We ran r²SCAN on Ag3Sn in Pmmn (D0a structure, axes b < c < a, in tension along [100], other stresses relaxed) and found that its distance between the Ag-Ag neighbours that the load stretches most (at 9.3% tensile strain) is 3.298 Å, its distance between the Ag-Ag neighbours that the load stretches most (at 10% tensile strain) is 3.323 Å and its distance between the Ag-Ag neighbours that the load stretches most (at 12.5% tensile strain) is 3.399 Å.